DFT results

crystal & system & method & remark & total energy change on polarization reversal with the dopant configuration frozen [meV per formula unit] & c-axis spontaneous polarization, half the polarization change on switching [μC/cm²] \\
\hline
polar orthorhombic (Pca21) Hf0.5Zr0.5O2 with Sn on 6.25% of the cation sites and uncompensated vacancies on 1.56% of the O sites & stress-free, one quasi-random Hf15Zr15Sn2O63 cell, uniform polarization reversal with the polar and spacer layers swapping roles & LDA & not checked against measurements & 20.2 & 53.5 \\
polar orthorhombic (Pca21) ZrO2 with Sc on 6.25% of the cation sites and compensating vacancies on 1.56% of the O sites & (001) film at +1% biaxial strain, one quasi-random Zr30Sc2O63 cell, uniform polarization reversal with the polar and spacer layers swapping roles & r2SCAN & not checked against measurements & 9.3 & 43.5 \\
polar orthorhombic (Pca21) ZrO2 with Te on 6.25% of the cation sites & stress-free, one quasi-random Zr30Te2O64 cell, uniform polarization reversal with the polar and spacer layers swapping roles & LDA & not checked against measurements & 0.0 & 52.2 \\
polar orthorhombic (Pca21) HfO$_{2}$ with Si on 3.12% of the cation sites & stress-free cell, one SQS of composition Hf$_{31}$SiO$_{64}$, uniform +P to -P reversal, polar ↔ spacer layers & r2SCAN+rVV10 & not checked against measurements & 0.1 & 48.9 \\